{"formula": "elementary step SiIOCH(CH2N(CH3)2)(CH3)* → SiI* + dmap* over Si-terminated NiSi2(111)", "case": "dmap: 1-dimethylamino-2-propoxide", "xc": "r²SCAN+rVV10//rev-vdW-DF2", "remark": "the same calculation in rev-vdW-DF2 missed its lab check", "activation barrier from the adsorbed reactant [eV]": 0.22}
{"formula": "pair of neutral Rb and Xe atoms in vacuum", "case": "state: lowest found, energy reference: free atoms", "xc": "scalar-relativistic CCSD(T)", "remark": "not checked against measurements", "interaction energy (0.9 Å apart) [eV]": 399.8, "interaction energy (1 Å apart) [eV]": 270.5, "interaction energy (1.1 Å apart) [eV]": 189.3, "interaction energy (1.2 Å apart) [eV]": 134.9, "interaction energy (1.3 Å apart) [eV]": 97.49, "interaction energy (1.4 Å apart) [eV]": 71.33}